Calculated properties

Calculations on the etch step (*O)3Zr(OH) + HF(g) → (*O)3ZrF + H2O(g) (HF replacing OH; Zr in place of the reacting Si atom) on α-cristobalite SiO2(101) at a single-silanol coverage of 4.9 groups/nm² (1.63 nm² cell) with r2SCAN+rVV10 yield a pre-reaction highest occupied energy level of the slab with respect to vacuum of -8.20 eV, an E_LUMO − E_vac of the slab before reaction of -1.87 eV, a highest occupied energy level of the slab relative to vacuum after the reaction step and removal of any gaseous product of -8.23 eV and a slab LUMO energy vs. vacuum after reaction, with any gas-phase product removed of -1.76 eV.

Calculations on the etch step (*Si)(*SiH)2SiF + HF(g) + NH3(g) → (*Si)(*SiH)SiF2 + *SiH2 + NH3(g) (HF breaking the Si-Si chain bond, with NH3 as the proton's relay) on Si(110) with a monolayer of H (one on each outermost Si atom) (1.25 nm² cell) with r2SCAN+rVV10 (remark: its k-points omit Γ, so the gap may be too wide) yield a pre-reaction highest occupied energy level of the slab with respect to vacuum of -5.45 eV, an E_LUMO − E_vac of the slab before reaction of -3.37 eV, a highest occupied energy level of the slab relative to vacuum after the reaction step and removal of any gaseous product of -5.50 eV and a slab LUMO energy vs. vacuum after reaction, with any gas-phase product removed of -3.45 eV.